At the HSE12 level, monoclinic C6H3F3 [C2/c, #15] (P = 3 GPa) shows a calculated minimum direct energy gap of 5.793 eV.
According to PET-OMat-S+D3(BJ) (machine-learned potential), monoclinic SnHgCu2SSe3 [Cm, #8] has a bulk modulus K of 62 GPa.